Computed values

Formula  Symmetry  Case  Theory  Remark  Result
In5N2As3  I-4m2, tetragonal  -  PET-OMat-S (machine-learned potential)  -  volume 23.3 Å³/atom
ScPS2  C2/c  -  HISS  -  theoretical band gap 0.00 eV
Au3Cs3P2  R-3m, rhombohedral  -  r²SCAN  -  lowest optical phonon at the zone centre (negative if imaginary) 33.99 cm⁻¹; mean electronic relative permittivity 6.276; long-wavelength refractive index (mean over directions) 2.505
ordered Cs0.5K0.5Br0.5I0.5  R3m, rhombohedral  +2% uniaxial strain along [0001], other dimensions held  SCAN+rVV10  -  theoretical band gap 4.22 eV
CdK2GeSe4  I-4, tetragonal  -  r²SCAN  -  formation energy -0.94 eV/atom
Nb2VMn3  P4/mmm  +1% biaxial strain in the (110) plane  MACE-MPA-0 (machine-learned potential)  -  volume 13.8 Å³/atom
rock-salt scandium monoselenide  Fm-3m, cubic  +2% biaxial strain in the (001) plane  HSE06  without LO-TO splitting  highest zone-center phonon frequency 257 cm-1
Ba3SrCl4Br4  I4mm  -  r²SCAN  -  mean electron effective mass 0.78 m_e
Mg6GeO8  Fm-3m  -  LDA+U  -  mean electron effective mass 0.37 m_e
Y3InO  Pm-3m  -  PBEsol  -  density 6.279 g/cm³; mean distance to the nearest neighbour 2.555 Å; lattice constant a 4.720 Å; mean distance from the Y site to its 2 nearest neighbours 2.360 Å
BiSnCu  F-43m, cubic  at 1.5 GPa  PBEsol  -  theoretical band gap 0.00 eV
ZrCu2P2  P-3m1, trigonal  +1.5% uniaxial strain along [0001]  r2SCAN+SOC  -  density of states within about 0.2 eV of the Fermi level 0.132 states/eV per atom; energy relative to the unstrained cell 2.172 meV/atom; uniaxial stress, positive in tension 2.921 GPa